Crystal & Symmetry & System & Theory & Remark & Result \\
\hline
ZrSiO4 & I41/amd & La on Zr's site next to interstitial H, in its lowest form at each charge & DD-r2SCAN & not checked against measurements & relaxation volume ΔV_rel of the +2 charge state, Fermi energy at the valence band edge 19.9 Å³; relaxation volume in charge state +2 with the Fermi level at the conduction band minimum 28.5 Å³ \\
4H-SiC & - & complex formed by a silicon monovacancy and a carbon antisite on the silicon site (V_Si–C_Si), global-minimum configuration found for each charge state & DD-r2SCAN & the spin is unsure; not checked against measurements & V_rel (q = 0) -6.4 Å³; strain derivative of the formation energy in charge state 0 under tensile biaxial strain in the (001) plane 178 meV/%; minimum ∂E_form/∂ε over orientations, uniaxial tension along [100] with lateral relaxation, charge state 0 53 meV/%; highest slope of formation energy vs. tensile strain among defect orientations, uniaxial stress along [100], charge 0 80 meV/% \\